Task: estimate the RPBE//r2SCAN+rVV10 result for the reaction Sb (adatom) + As (top layer) → Sb (top layer) + As (adatom) (incorporation of an adatom) on clean GaAs (110) (A = 1.35 nm² per surface cell) (remark: not checked against measurements).
Answer: incorporation energy (negative if favourable) 0.46 eV

Task: estimate the rev-vdW-DF2//r2SCAN+rVV10 result for the reaction Mg (adatom) + Al (top layer) → Mg (top layer) + Al (adatom) (incorporation of an adatom) on clean AlAs (110) (A = 1.36 nm² per surface cell) (remark: not checked against measurements).
Answer: incorporation energy (negative if favourable) -0.20 eV